Simulation summary

| formula | symmetry | case | method | result |
|---|---|---|---|---|
| tantalum niobium carbide (TaNb3C4) | Cmmm | - | DFT-PBEsol | shear modulus 221 GPa; Young's modulus 542 GPa |
| magnesium nickel oxide (MgNiO2) | R-3m | - | r²SCAN, quasi-harmonic to first order | mean linear thermal expansion at 300 K by r2SCAN 10.0 10⁻⁶/K; mean linear thermal expansion from 300 to 1000 K by r2SCAN 11.9 10⁻⁶/K; mean Grüneisen parameter at 300 K by r2SCAN 1.58; thermal pressure coefficient at 300 K by r2SCAN 5.51 MPa/K |
| Li-Ni-Ir-Zn compound Li3NiIr5Zn | Cm | - | DFT-PBEsol | formation energy -0.14 eV/atom |
| Zn4BiSb7 | P21 | temperature: 600, bands: hse06, carriers: electrons, doping: 19 | strained cells' levels (r²SCAN, without spin-orbit coupling) | electrons' deformation potential 1.5 eV |
| CdIn7Ga2ON9 | P1 | - | DFT-r2SCAN | density 6.76 g/cm³; energy above competing phases 60 meV/atom; cohesive energy 3.76 eV/atom |
| Ti-Bi compound TiBi | P4/nmm | - | r²SCAN+D4 | density 8.68 g/cm³; energy above competing phases 33 meV/atom; states at Fermi level 0.67 per eV per atom |
| sodium niobium telluride (NaNbTe2) | P63/mmc | (0001) facet | r²SCAN+rVV10 | surface energy 0.65 J/m2 |
| Li-Pd-Be compound LiPdBe2 | Fm-3m | - | DFT-r2SCAN | bulk modulus 114 GPa |
| SiB4As3 | P-43m | spin-orbit: if heavy | DFT-r2SCAN | logarithmic mean energy of the phonons that couple 47.5 meV; London penetration depth without defects in r2SCAN, with any correction for spin-orbit coupling 47 nm; coherence length without defects in r2SCAN, with any correction for spin-orbit coupling 825 nm; product of λ and the phonons' mean square energy in r2SCAN, with any correction for spin-orbit coupling 1565 meV² |
| Li2BaSiS4 | I-42m | - | DFT-r2SCAN | calculated band gap 3.12 eV |
| Zr5O2N | C2/c | - | DFT-r2SCAN | shear modulus 110 GPa; Young's modulus 275 GPa |
| vanadium molybdenum oxide (V2Mo2O11) | P1 | - | r²SCAN+rVV10 | magnetic moment 0.00 μB/atom |